DFT results

Compound	Symmetry	Case	Method	Remark	Result
beta-Ga2O3	C2/m	Ca on Ga's site, on the Ga site with 6 O neighbours at a mean 2.00 Å, net spin 1 μB at charge 0 and 0 μB at charge -1	HISS	such values missed their lab check	vertical photoluminescence energy for electron capture at charge 0 2.49 eV; vertical optical transition energy for electron ionization at q = -1 5.33 eV
α-quartz SiO2	P3221	F on O's site next to a vacancy of O, net spin 0 μB at charge +3 and 1 μB at charge +2, in a metastable form at charge +2	HISS	one charge is never the lowest (negative U); the pair isn't bound at some charges; an unsure charge correction; one vibration describes it poorly; such values missed their lab check	Huang–Rhys factor S for relaxation in charge state +3 from the geometry of charge state +2 65; energy of the effective phonon mode at charge +3, 1D configuration coordinate for the +3/+2 transition 33 meV; energy of the effective phonon mode at charge +2, 1D configuration coordinate for the +3/+2 transition 20 meV; free-to-bound emission linewidth at 0 K (hole capture in charge state +2) 0.52 eV
a (101) superlattice of rutile TiO2 and GeO2	-	2 and 2 cation planes in turn, stress-free, space group P21/c, the ideal rutile cell's axes	DFT (LDA)	the same calculation in r2SCAN+rVV10 missed its lab check; undoped rutile TiO2 comes out much too soft	soft TO mode frequency for E ∥ a 265 cm-1; soft TO mode frequency for E ∥ b 149 cm-1; wavenumber of the soft transverse optical phonon polarised along c 401 cm-1; soft-mode fraction of the ionic dielectric tensor component ε_ion,aa 0.35; fraction of the b-axis ionic permittivity due to the soft mode 0.14; fraction of the c-axis ionic permittivity due to the soft mode 0.63
initially clean asymmetric-dimer Si(100)-p(2×2) with H added to a coverage of 8.5 × 10¹⁴ atoms/cm²	-	recoil ejection of H from the surface, single trajectory, topmost H bonded to 1 surface Si atom and given 3.702 eV of kinetic energy along the outward normal, 1.18 nm² supercell, T = 0 K	r2SCAN molecular dynamics	-	vertical rise Δz of H at 2.13 fs 0.53 angstrom; vertical rise Δz of H at 4.93 fs 1.05 angstrom; vertical rise Δz of H at 9.1 fs 1.56 angstrom; vertical rise Δz of H at 15.04 fs 2.06 angstrom
amorphous In-Ga-Zn oxide (In:Ga:Zn = 1:3:2)	-	metal with a share of the trapped electrons at an O vacancy holding one H (charge -1; with two electrons trapped on metals)	HSE06 ΔSCF on r2SCAN geometries	not checked against measurements; a learned potential made the glass; some sites may ionize in a larger cell; some sites aren't minima in HSE06; some sites include a lasting rearrangement of the glass; most sites are probably less stable than at charge +1	1-standard-deviation spread of the Ga 2p XPS chemical shift over the 22 sites at which that atom is gallium 0.33 eV
amorphous gallium zinc oxide with an atomic Ga:Zn ratio of 5:1	-	O atom (neighbours Ga at 1.84 Å (which has 4 O), Ga at 1.89 Å (4 O), Ga at 1.92 Å (4 O); 2.33 Å from the defect) at an O vacancy (charge +2; the missing O was bonded to 3 Ga; nearest metals Ga at 1.9 Å, Ga at 2.2 Å, Ga at 2.3 Å, Ga at 3.0 Å and Ga at 3.5 Å), spectrum broadened by 1 eV, photon energies calibrated using the experimental ZnO peak	LAK with a full core hole on r2SCAN geometries	not checked against measurements; a learned potential made the glass	maximum cross-section σ_max of the 1st of 2 O K-edge absorption peaks 1.26 Mb; absolute height of the 2nd of 2 peaks in the oxygen K-edge absorption spectrum 0.87 Mb
alpha-Al2O3	R-3c	interstitial Co, charge +1, 2 unpaired electrons, no free-carrier scattering, 1e20 defects/cm³	HSE06 (partly with r2SCAN force constants) + T-matrix and Boltzmann transport	the same calculation in r2SCAN missed its lab check on dopants that give free carriers; the defect's scattering is probably a little low; leaves out scattering by the defect's spin or reorientation	mean inverse phonon lifetime at 2 THz from defect-induced force-constant changes alone 0.72 ns⁻¹; mean inverse phonon lifetime at 3 THz from defect-induced force-constant changes alone 4.0 ns⁻¹; mean inverse phonon lifetime at 4 THz from defect-induced force-constant changes alone 14 ns⁻¹; mean inverse phonon lifetime at 6 THz from defect-induced force-constant changes alone 72 ns⁻¹; mean inverse phonon lifetime at 8 THz from defect-induced force-constant changes alone 150 ns⁻¹; mean inverse phonon lifetime at 12 THz from defect-induced force-constant changes alone 160 ns⁻¹
Ge–Ge bond scission in Ge(OH)3-GeH3 (Ge cluster model) by aqueous HF2⁻ in the presence of NH4⁺	-	microsolvated by 3 additional H2O, c(preassociated etchant) = 1 mol/L, associative path	ωB97M-V/C-PCM//B3LYP-D4	this method missed its lab check	ΔG(separated reactants → reactant complex) at 25 °C 32.4 kJ/mol; ΔG at 25 °C from the separated reactants to the first transition state (Ge–F bond formation with hydrogen transfer) 47.2 kJ/mol; ΔG of the first intermediate (adduct) vs. separated reactants at 25 °C 23.9 kJ/mol; Gibbs energy change from the separated reactants to transition state 2 (Ge–Ge bond scission) at 25 °C 137.3 kJ/mol; G_rel of intermediate 2 after bond scission and attachment of a new group to the center (25 °C, reference: separated reactants) 133.5 kJ/mol; TS3 free energy referenced to the free reactants (H transfer, 25 °C) 139.4 kJ/mol
elementary step PH2* + * → PH* + H* on Rh(100)	-	-	RPBE//rev-vdW-DF2	the saddle is mainly another motion than the bond's breaking	forward barrier Ea,fwd, referenced to the adsorbed reactant 0.05 eV
Si28B6P4O75 model of BPSG with three B and two P for every 14 Si	-	reaction B-O + H2S → B-SH + H-O of one molecule with one B-O bond, attack on B in one BO3 unit, breaking a representative 1.36 Å bond to the O that bridges 1 B and 1 Si at 137°	PBE0-D3(BJ) on r2SCAN+rVV10 geometries	the glass is a bond-switching model	theoretical HOMO–LUMO gap at Γ of the initial molecule-free cell 7.73 eV; theoretical band gap Eg of the simulation cell (Γ point, pre-reactive complex) 6.86 eV
bare θ-TaN(0001), ending in Ta	-	O atom (bonded to 3 Ta of the surface) of reacted HCOOH (split into CH2O (on Ta) and O (on Ta)), coverage 1.12 per nm²	RPBE ΔSCF on r2SCAN+rVV10 geometries	its lab check passed, but had no case like this; the surface is metastable, as it has a lower form; other products may be lower	O 1s binding energy (referenced to the Fermi level, calibrated to one measured line) 530.50 eV
orthorhombic antipolar ZrO2 (space group No. 61, Pbca) containing lanthanum on 6.25% of its cation sites and charge-balancing oxygen vacancies on 1.56% of its O sites	-	coherent with the (111) plane of the polar phase at +3% biaxial strain, in its own most stable orientation, one SQS supercell (Zr30La2O63)	r2SCAN+rVV10	not checked against measurements	shortest pseudocubic lattice parameter 5.156 angstrom; pseudocubic lattice parameter bpc, with apc ≤ bpc ≤ cpc 5.167 angstrom; length of the longest pseudocubic cell edge 5.342 angstrom
amorphous phase of In-Ga-Zn-O with 4:1:1 cation stoichiometry	-	O atom (bonded to 2 In and 2 Zn at 2.02 to 2.26 Å), quenched, defect-free, sample ID 7	r2SCAN with semicore states	such values missed their lab check; a learned potential made the glass	¹⁷O quadrupole coupling C_Q (eQV_zz/h) 3.06 MHz
solid Ba(C5Me5)2(thf)2	-	C2/c molecular crystal with 4 formula units in the primitive unit cell	rev-vdW-DF2	this method missed its lab check on differences between like compounds; melting and decomposition are ignored; this method overstates metal-organics' vapor pressures, on average over tenfold; this functional's sublimation energies depend on the pseudopotentials	log10 of the 25 °C saturation vapor pressure in Pa -11.9; log10 of the 200 °C saturation vapor pressure in Pa -0.1; log10 of the 250 °C saturation vapor pressure in Pa 1.8; log10 of the 300 °C saturation vapor pressure in Pa 3.4; T_sub(P_vap = 1 Torr) 532 K
glassy GeSe2	-	reaction Ge-Se + HBr → Ge-Br + H-Se of one molecule with one Ge-Se bond, one typical site with d(Ge–Se) = 2.65 Å, CN(attacked Ge) = 3 Se, CN(leaving Se) = 3 Ge, ∠Ge–Se–Ge = 97° and 105° to this bond, evaluated in the reactant complex	r2SCAN+rVV10	a learned potential made the glass	r(Ge_attacked–Se_leaving) 2.65 angstrom; Ge(attacked)–Br(molecule) distance 3.70 angstrom; d(Br_molecule–H_transferred) 1.45 angstrom; Se···H distance (leaving atom to transferred atom) 7.00 angstrom
clean Co(0001)	-	ordered monolayer of the thiol C6H5F9S (R-SH → RS* + ½ H2, R = 1H,1H,2H,2H-perfluorohexyl), molecules packed at 3.17 per nm², 1 to a cell	rev-vdW-DF2	this kind of calculation missed its lab check; such changes were mostly too negative	work-function modification Δϕ due to the coating -0.71 eV